Computed values

## AlGa3As4 (R3m, #160), +2% uniaxial strain along [1-100]
DFT (PBEsol) results
⟨ε⊥⟩: -0.456 %

## Al5Cu2Ni3 (P4/mmm, #123), +3% uniaxial strain along [110]
DFT (PBE) results
⟨ε⊥⟩: -0.942 %